the gas-phase dissociative electron attachment e⁻ + WF5(NEtMe) → WF5⁻ + NEtMe was studied in ωB97M-V//ωB97X-D3(BJ) (remark: not checked against measurements), where its thermodynamic threshold (T = 0 K) equals 0.60 eV.

the gas-phase EI fragmentation BH2I + e⁻ → [BH2]⁺ + I + 2e⁻ was studied in PBE0-D3(BJ)//ωB97X-D3(BJ) (remark: not checked against measurements), where its thermodynamic threshold (T = 0 K) equals 12.15 eV.

the gas-phase dissociative ionization e⁻ + GeHEt → GeH + C2H5⁺ + 2 e⁻ was studied in B2GP-PLYP-D3(BJ)//ωB97X-D3(BJ) (remark: not checked against measurements), where its thermodynamic threshold (T = 0 K) equals 10.60 eV.

Within B2GP-PLYP-D3(BJ)//ωB97X-D3(BJ), the gas-phase dissociative ionization e⁻ + AlEt → Al + C2H5⁺ + 2 e⁻ (remark: not checked against measurements) is found to have a thermodynamic threshold (T = 0 K) of 10.79 eV.

the gas-phase ion-pair formation e⁻ + SnH(OMe) → SnH⁺ + OCH3⁻ + e⁻ was studied in ωB97M-V//ωB97X-D3(BJ) (remark: not checked against measurements), where its thermodynamic threshold (T = 0 K) equals 9.02 eV.

Within B2GP-PLYP-D3(BJ)//ωB97X-D3(BJ), the gas-phase ion-pair formation e⁻ + RhH(chd) → RhH⁻ + chd⁺ + e⁻ (chd: 1,3-cyclohexadiene) (remark: not checked against measurements; the double hybrid and the other functionals disagree; spin-contaminated) is found to have a thermodynamic threshold (T = 0 K) of 9.86 eV.

the electron-induced dipolar dissociation of gaseous P(O)H2 into O⁻ and PH2⁺ was studied in r2SCAN-D4//ωB97X-D3(BJ) (remark: not checked against measurements), where its thermodynamic threshold (T = 0 K) equals 13.43 eV.

the gas-phase dissociative ionization e⁻ + SH(NMe2) → S(NMe2) + H⁺ + 2 e⁻ was studied in r2SCAN-D4//ωB97X-D3(BJ) (remark: not checked against measurements), where its thermodynamic threshold (T = 0 K) equals 16.37 eV.

Within PBE0-D3(BJ)//ωB97X-D3(BJ), the gas-phase ion-pair formation e⁻ + In(MeCp)Me → InMe⁺ + MeCp⁻ + e⁻ (remark: not checked against measurements) is found to have a thermodynamic threshold (T = 0 K) of 6.86 eV.

the gas-phase dissociative electron attachment e⁻ + MgCl(OSiMe3) → Mg(OSiMe3)⁻ + Cl was studied in ωB97M-V//ωB97X-D3(BJ) (remark: not checked against measurements), where its thermodynamic threshold (T = 0 K) equals 3.39 eV.

Within CCSD(T)//ωB97X-D3(BJ), the gas-phase electron-impact dissociative ionization e + Si(NCO)2 → Si(NCO)⁺ + NCO + 2e (remark: not checked against measurements) is found to have a thermodynamic threshold (T = 0 K) of 11.66 eV.

the gas-phase dissociative electron attachment e⁻ + SiMe2(NHMe) → SiMe(NHMe) + CH3⁻ was studied in ωB97M-V//ωB97X-D3(BJ) (remark: not checked against measurements), where its thermodynamic threshold (T = 0 K) equals 1.85 eV.